| compound | space group | case | functional | remark | result |
|---|---|---|---|---|---|
| the reaction W(CH3)6* → W(CH3)5* + CH3* on Si-terminated tetragonal WSi2(112) precovered with 14.5 Si per nm² | - | 1.24 nm² cell | rev-vdW-DF2 | the search may have missed a lower arrangement of the layer | W-C distance in the transition state (breaking bond) 2.47 Å; magnitude of the transition state's imaginary frequency (rigid slab) 449 cm-1; net Bader charge on the adsorbate in the transition state -0.05 e; zero-point correction to the forward barrier -0.02 eV |
| clean GaN(10-10) | - | ordered monolayer of the phosphonic acid C8H19O3P (R-PO(OH)2 → RPO3H* + H*, R = octyl, H* on a surface anion), 4.06 molecules/nm², 2 per cell | optB88-vdW on rev-vdW-DF2 geometries | this kind of calculation missed its lab check; such changes were mostly too negative; protons moved, so the layer isn't quite the equation's product | change in work function on coating (the step in the vacuum level, with no band bending) 0.46 eV |
| gas-phase reaction GeH(OCH3)3 + CH3OH → Ge(OCH3)4 + H2 | - | - | ωB97X-D3(BJ) | - | reaction entropy at 298 K and 1 bar -55.7 J/(mol K); zero-point contribution to the reaction enthalpy -18.3 kJ/mol |
| ordered Hf0.5Zr0.5O2 | Pc, #7 | Si–O complex (Si_Hf–O_i), polar orthorhombic phase, Hf and Zr in alternate (001) planes, charge +1, spin 1/2, about C1 symmetry, nucleus: O with 1 Si at 1.88 Å, 1 Hf at 2.09 Å and 1 Zr at 2.19 Å, 2.43 Å from the atom with the most spin | r²SCAN on HSE06 geometries | this charge is never the stable one | quadrupole coupling eQVzz/h of ¹⁷O -3.29 MHz; net spin on the atom (in its Voronoi cell) 0.038 electrons |
| hydroxylated (101) face of α-cristobalite SiO2 with 4.9 OH nm⁻² present as single silanols | - | loss peak (mostly the bend of OH bonded to Al and Si) in the infrared difference spectrum (after less before, reacting groups only, field normal to the surface, 20 cm-1 line width) of the step Al-O-H* + HfCl4 → Al-O-HfCl3* + HCl (earlier: AlMe3 monomer binds at O-H and loses Me as CH4, then H2O replaces the grafted group's Me with OH, releasing CH4 (twice)), 1.6 nm² supercell | r²SCAN+rVV10 | not checked against measurements; the product may have lower forms | infrared intensity lost (per cell, as that of one line of the same height) 200 km/mol |
| surface reaction SiCl3F_ads → SiCl3_ads + F_ads on C54-type TiSi2(131) terminated by both Si and Ti atoms (axis convention a < b < c) | - | - | harmonic transition-state theory on r²SCAN+rVV10//rev-vdW-DF2 | the same calculation in rev-vdW-DF2 missed its lab check on barriers; the path may rise further; only an estimate, as no saddle converged; further bonds break past the saddle | log10 of the forward rate constant in s⁻¹ (200 °C) 10.9; log10 of the forward rate constant in s⁻¹ (300 °C) 11.1; log10 of the forward rate constant in s⁻¹ (400 °C) 11.3; log10 of the backward rate constant in s⁻¹ (300 °C, per site at unit coverages) -5.9; log10 of the reaction probability per collision from the gas (300 °C) 0.0 |
| ZB GaAs | - | As–B complex (AsGa–BGa), charge +1, spin 1/2, about Cs symmetry, nucleus: As with 1 As at 2.49 Å and 3 Ga at 2.49 Å, 4.15 Å from the atom with the most spin, mean of 2 alike | HSE06 hybrid DFT | the isotropic part lacks core polarization; in a test radical the isotropic part was over 25% off the all-electron value | isotropic ⁷⁵As hyperfine coupling a 35.0 MHz; axial ⁷⁵As hyperfine coupling b (A∥ = a + 2b) 27.1 MHz |
| Cu | Fm-3m, #225 | cleavage along a (111) plane doped with Mn at Cu sites, Γ_Mn = 18.09 nm⁻² (1 per primitive 2D cell), cell charge q = 0, cleaved between atomic planes spaced by 2.06 Å | r2SCAN meta-GGA | - | rigid separation energy (at a rigid opening of 2.2 Å) 3.105 J/m²; rigid separation energy (rigidly separated, far apart) 3.419 J/m² |
| SiO2 on the Si3N4 substrate | - | O vacancy (charge -2; 0.4 Å into the amorphous SiO2 from the interface; nearest its centre are Si at 1.3 Å, Si at 1.4 Å and O at 2.2 Å) in a stack | PBEsol on HSE06 geometries | atoms' shifts narrowly missed their lab check; one small model of the interface; the carrier is trapped on other atoms nearby | initial-state O 1s binding-energy shift caused by the defect (one atom 2.7 Å from the defect's centre) -1.19 eV; initial-state N 1s binding-energy shift caused by the defect (one atom 2.8 Å from the defect's centre) -2.31 eV; initial-state O 1s binding-energy shift caused by the defect (one atom 2.9 Å from the defect's centre) -0.74 eV; initial-state Si 2p binding-energy shift caused by the defect (one atom 3.1 Å from the defect's centre) -2.92 eV; initial-state Si 2p binding-energy shift caused by the defect (one atom 3.4 Å from the defect's centre) -0.91 eV; initial-state Si 2p binding-energy shift caused by the defect (one atom 3.6 Å from the defect's centre) -1.16 eV |
| bixbyite Sc2O3 | - | Al incorporated on the Sc sublattice (AlSc), Sc site surrounded by 6 O atoms averaging 2.12 Å away, m_tot(q = 0) = 0 μB, m_tot(q = -1) = 1 μB | r2SCAN meta-GGA | one charge would lose its carrier to a band; from an extrapolated curve; such barriers missed their lab check, and real ones can be far lower | classical capture barrier from the configuration-coordinate curves (electron capture at charge 0) 0.39 eV; Marcus capture barrier (electron capture at charge 0) 0.40 eV |
| gaseous CI | - | name: iodomethylidyne radical | binary-encounter-Bethe (BEB) theory on G0W0 levels//ωB97X-D3(BJ) | not checked against measurements | total electron-impact ionization cross section at 70 eV 7.20 Å²; total electron-impact ionization cross section at 100 eV 6.69 Å²; total electron-impact ionization cross section at 200 eV 4.96 Å²; total electron-impact ionization cross section at 500 eV 2.76 Å²; total electron-impact ionization cross section at 1000 eV 1.64 Å² |
| ordered In0.125Al0.875N | Cm, #8 | Li incorporated on the Al sublattice (LiAl), atomically ordered alloy, substitution at the 2a Wyckoff site, 4 neighbouring N atoms, average site–N distance 1.91 Å | DD-RSH-CAM | - | distance from the Li atom to its nearest neighbour, N (charge +4) 1.94 Å; displacement of the Li atom from the lattice site (charge +4) 0.98 Å; distance from the Li atom to its nearest neighbour, N (charge +3) 1.85 Å; displacement of the Li atom from the lattice site (charge +3) 0.88 Å; distance from the Li atom to its nearest neighbour, N (charge +1) 1.86 Å; displacement of the Li atom from the lattice site (charge +1) 0.10 Å |
| HCl/Si(111)-(2×2) (adatoms plus rest atoms) at 7.8 HCl nm⁻², from the clean surface | - | removal of one surface atom as SiCl4(g), surface unit cell of 1.53 nm² | rev-vdW-DF2//r²SCAN+rVV10 | not checked against measurements; a rebuilt layer, which a real surface needn't reach; an upper bound | removal energy (at the easiest site found, with any ligands taken from the surface) 1.39 eV |
| clean Si(001)-2×1 whose outermost atomic layer is As | - | reaction S (adatom) + As (top layer) → S (top layer) + As (adatom) (incorporation of an adatom), surface cell area 2.36 nm² | ωB97M-V//r²SCAN+rVV10 | not checked against measurements; includes a rearrangement of the surface | incorporation energy (negative if favourable) 0.74 eV |
| single interstitial Pt atom in a-Ru80P20 | - | geometry-optimized from the largest cavities, site average | RPBE on r²SCAN geometries | not checked against measurements; a learned potential made the glass | solution energy (against bulk Pt) 0.82 eV; solution energy at the easiest hop's saddle (against bulk Pt) 2.02 eV |
| the reaction Hf(MeCp)2(NH3)* → Hf(MeCp)2(NH2)* + H* on Hf/N-terminated HfN(100) | - | - | rev-vdW-DF2 | this method missed its lab check | activation barrier from the adsorbed reactant 0.39 eV |
| six-coordinate site of α-AlF3(01-12) | - | ligand transfer F* + Sn(acac)2 → acac* + SnF(acac), which hands acac to a top Al atom (originally bonded to 6 F), surface unit cell of 1.92 nm² | r²SCAN+rVV10 | not checked against measurements | adsorption energy before reaction (negative if bound) -1.69 eV; reaction energy (from the separated reactants to the adsorbed products, before desorption) -3.80 eV; reaction energy (from the separated reactants to the separated products, in the surface's lowest form found) -1.48 eV |
| ZrSSe on ZrSe2 with the Se plane at the interface (Se-Zr-S upward), sliding from AbC AbC to AbC BcA stacking | - | stacking sequence read from the bottom up, capital letters denote anions, lattice-matched by strain | rev-vdW-DF2 | not checked against measurements | lattice constant 3.740 Å; change in the electrostatic potential step (vacuum above minus below) -1.6 mV; switchable 2D polarization (half the magnitude of the change in the vertical dipole per area) 0.007 pC/m |
| O-atom transfer CuI(g) + N2O(g) → CuOI(g) + N2(g) | - | - | transition-state theory with Eckart tunneling on ωB97M-V//ωB97X-D3(BJ) | this method missed its lab check on rates; spin-contaminated; a lower saddle may exist; needs a change of spin, so may be far slower; a far lower saddle may exist | log10 of the reaction probability per collision (100 °C, singlet path, high-pressure limit) -18.8; log10 of the reaction probability per collision (200 °C, singlet path, high-pressure limit) -15.5; log10 of the reaction probability per collision (300 °C, singlet path, high-pressure limit) -13.2; log10 of the reaction probability per collision (400 °C, singlet path, high-pressure limit) -11.6 |
| intermetallic Ru2Al3 | I4/mmm, #139 | Nb diffusing by the vacancy mechanism, substituting for Al, as a complex with a vacant Al site | r2SCAN meta-GGA | not checked against measurements; a lower, disordered structure isn't counted; an upper bound; activation energies built on it missed their lab check | migration barrier (within the (001) plane) 1.36 eV; upper bound on the migration barrier (in all three dimensions) 4.00 eV; top of the highest hop in which the guest moves (above the lowest guest-vacancy pair) 1.17 eV |
| Sb monomer on Pt(111) | - | - | RPBE | not checked against measurements | adsorption energy from the free atom (negative if bound) -4.187 eV |
| the gas-phase reaction HfCp2Cl2 + SiH(OSiH3)3 → HfHCpCl2 + Si(OSiH3)3(cyclo[CHCHCHCHCH]) | - | second reactant: a molecular model of a hydride; surface modeled: silica | transition-state theory with Eckart tunneling on ωB97M-V//ωB97X-D3(BJ) | not checked against measurements | log10 of the reaction probability per collision (100 °C, high-pressure limit) -30.4; log10 of the reaction probability per collision (200 °C, high-pressure limit) -25.6; log10 of the reaction probability per collision (300 °C, high-pressure limit) -22.3; log10 of the reaction probability per collision (400 °C, high-pressure limit) -20.1 |
| single F atom inserted into amorphous Cu50Ta50 | - | ensemble average over cells, no zero-point contribution | RPBE on rescaled r²SCAN geometries | not checked against measurements; for H in metallic glasses such barriers are mostly above the measured ones; a learned potential made the glass | activation energy of permeation (per atom, from F2 gas) -0.60 eV; activation energy of diffusion 1.36 eV |
| NH2/NH-terminated β-Si3N4(0001) (6.0 and 6.0 nm⁻², respectively) | - | reaction N-GaMe2* + NH3 + NH3 → N-GaMe(NH2)* + CH4 + NH3 (co-reactant's ligand exchange; following N-H* + GaMe3 → N-GaMe2* + CH4; the grafted Ga is bonded to one N and one NH2 of the surface), 1.50 nm² surface cell | HSE06-D3(BJ)//r²SCAN+rVV10 | other bonds change too | computed gap of the thin slab with its surface states (after the step, with any gaseous product gone) 4.06 eV; highest occupied level of the slab (after the step, with any gaseous product gone, relative to vacuum) -4.92 eV; lowest unoccupied level of the slab (after the step, with any gaseous product gone, relative to vacuum) -0.86 eV |
| Nb4N3 | I4/mmm | Si migration by the vacancy mechanism, on Nb's site, paired with a vacancy of Nb | r2SCAN meta-GGA | - | Bader charge of Si (at the transition state) 3.10 e; magnetic moment of Si (at the transition state) 0 μB; relaxation volume (at the transition state) -3.9 Å³; shortest Si-N distance (at the transition state) 1.73 Å |
| clean AlN(10-10) | - | ordered monolayer of the carboxylic acid C12H24O3 (R-COOH → RCOO* + H*, R = 11-hydroxyundecyl, H* on a surface anion), 3.24 molecules/nm², 1 per cell | rev-vdW-DF2 | this kind of calculation missed its lab check; such tilts were far too large | tilt of the tails from the surface normal 53 degrees |
| single interstitial Sb atom in a-Ta40W35Si25 | - | geometry-optimized from the largest cavities, site average | PBEsol on r²SCAN geometries | not checked against measurements; a learned potential made the glass; an estimate, as the glass settled further at some sites | solution energy (against bulk Sb) 1.63 eV |
| gaseous MoSCl3 | - | name: trichlorosulfidomolybdenum | binary-encounter-Bethe (BEB) theory on G0W0 levels//ωB97X-D3(BJ) | not checked against measurements | electron-impact ionization rate coefficient (Maxwellian electrons, kT = 2 eV) 4.6e-16 m³/s; electron-impact ionization rate coefficient (Maxwellian electrons, kT = 3 eV) 4e-15 m³/s; electron-impact ionization rate coefficient (Maxwellian electrons, kT = 5 eV) 2.7e-14 m³/s; electron-impact ionization rate coefficient (Maxwellian electrons, kT = 10 eV) 1.4e-13 m³/s |
| the reaction Ni(CH2CHCH2)(Cp)* → Ni(Cp)* + CH2CHCH2* on Al-terminated NiAl(100) | - | - | optB88-vdW//rev-vdW-DF2 | this method puts whole depositions too far uphill | reaction energy (each species adsorbed separately) -1.28 eV |
| cadmium-doped zinc blende ZnS, 25 at.% on the cation sublattice | - | fully relaxed Zn36Cd12S48 supercell, one special quasi-random structure | r²SCAN+rVV10 | - | mean Bader charge of Zn 0.97 e; mean Bader charge of Cd 0.92 e; mean Bader charge of S -0.96 e |
| O-substituted GaSb (F-43m, Sb-site dopant fraction 6.25%, dopant concentration 1.1×10²¹ cm⁻³) | - | neutral dopants in periodic images, cell of undoped host at r2SCAN+rVV10, 3m, no SOC | LAK on r²SCAN geometries | not checked against measurements; another form is close in energy, and other methods may prefer it; its carriers are neither clearly free nor bound; the conduction band edge is ill-defined | shift on doping of the lowest level into which the conduction band edge splits -1.128 eV; spectral weight of the lowest level into which the conduction band edge splits 49 %; shift on doping of the second-lowest level into which the conduction band edge splits 0.616 eV; spectral weight of the second-lowest level into which the conduction band edge splits 26 %; shift on doping of the third-lowest level into which the conduction band edge splits 1.063 eV; spectral weight of the third-lowest level into which the conduction band edge splits 16 % |
| reaction of the HF2⁻ anion with Si(OSiH3)F2–OSiH3 (model compound for SiO2) that cleaves the Si–O linkage in water | - | without additional explicit water molecules, etchant 1 mol L⁻¹, associative route | PBE0-D3(BJ)/SMD//B3LYP-D4 | this method missed its lab check; the change with temperature is unreliable; with so few waters the barrier may be far off | log10 of the Eyring rate per bond in s⁻¹ (80 °C, 1 mol/L of etchant) 1.8 |